First-principles data

VWAl (Cmcm) by HSE06 -> electronic density of states near the Fermi level (within about 0.2 eV) 0.305 states/eV per atom
AlBN2 (Cm, No. 8), +1% biaxial strain in the (010) plane by HSE06 -> computed bandgap energy 3.50 eV
Al4P2AsSb (Amm2, No. 38), -1.5% biaxial strain in the (001) plane by N12 -> V/N 22.0 A^3/atom
Zr3NbAl2C2 (P3m1, No. 156) by HSE06 -> computed bandgap energy 0.00 eV
ordered SnSe0.6Te0.4 (C2/m, No. 12) by PET-OMAD-S (machine-learned potential) (remark: without LO-TO splitting) -> highest phonon wavenumber at q = 0 (without LO–TO splitting) 127 cm-1
LuO3 (Cmcm, No. 63) by PBEsol -> min. optical phonon freq. at Γ (imag. as negative) -228.5 cm-1
LaCuSn3 (I4mm) by PET-OMAD-S (machine-learned potential) (remark: doubtful: it relaxed to a cell whose proportions differ from the given one's by over 8%) -> enthalpy of formation -0.39 eV atom⁻¹
ZnMoN2 (P63/mmc, No. 194) by HSE06 -> computed bandgap energy 0.94 eV